Simulation summary

r²SCAN run on GaN in P6_3mc, No. 186, wurtzite, [0001] tension at a fixed hydrostatic pressure of 4 GPa, other stress components relaxed, stress and strain relative to the hydrostatic state finished: length of the most stretched Ga–N bond at 12.5% tensile strain = 2.149 Å, length of the most stretched Ga–N bond at 15% tensile strain = 2.237 Å, length of the most stretched Ga–N bond at 16.2% tensile strain = 2.293 Å, length of the most stretched Ga–N bond at 17.5% tensile strain = 2.351 Å